USbTe(101) slab [P4/nmm, no. 129], outermost layer Te, subsurface Sb | r²SCAN+rVV10 | work function φ: 4.59 eV
Fe₂NiGa(110) slab [F4̄3m, no. 216], outermost layer Fe₂NiGa, subsurface Fe₂NiGa | r²SCAN | work function φ: 4.82 eV
La₆Co₁₃Sn(101) slab [I4/mcm, no. 140], outermost layer Co, subsurface La, Co and Co | r²SCAN | work function φ: 2.89 eV
NaMo₃Se₃(101̄0) slab [P6₃/m, no. 176], outermost layer Se, subsurface Na | r²SCAN | work function φ: 3.68 eV